First-principles data

r²SCAN+U run on KV₆O₁₁ (#4) finished: formation energy = -2.49 eV per atom
r²SCAN+rVV10 run on C₁₀H₁₀FeN₁₂O₂ (#14) finished: formation energy = -0.07 eV per atom
DFT-r2SCAN run on Ni₃Zn (#12) finished: formation energy = -0.09 eV per atom
r²SCAN+rVV10 run on Y4SnPTe2 (P2/m) finished: formation energy = -1.53 eV per atom
DFT-r2SCAN run on LiPtCd₂ (#225) finished: formation energy = -0.47 eV per atom
DFT-r2SCAN run on SnP₄O₁₂ (#15) finished: formation energy = -2.15 eV per atom
r²SCAN+U run on NaCoRuCl₆ (#5) finished: formation energy = -1.14 eV per atom
r²SCAN+rVV10 run on C₈H₁₇ClF₂N₃O₂P (#2) finished: formation energy = -0.48 eV per atom
r²SCAN+U+rVV10 run on Mo₂OCl₈ (#12) finished: formation energy = -1.01 eV per atom
DFT-r2SCAN run on Gd₂ZnPo₂O₆(SO₄)₂ (#2) finished: formation energy = -2.02 eV per atom
DFT-r2SCAN run on Ca₂FePdN (#123) finished: formation energy = -0.67 eV per atom
DFT-r2SCAN run on La2Sb2O7 (P1) finished: formation energy = -2.54 eV per atom
DFT-r2SCAN run on Mg₃HfZr₂N₆ (#12) finished: formation energy = -1.62 eV per atom
DFT-r2SCAN run on Sm₅Nb₂O₁₂ (#12) finished: formation energy = -3.53 eV per atom
DFT-r2SCAN run on Cs₂Ga₂Sb₂O₇ (#164) finished: formation energy = -1.85 eV per atom
DFT-r2SCAN run on Sm3Ru2Ge4 (C2/m) finished: formation energy = -0.82 eV per atom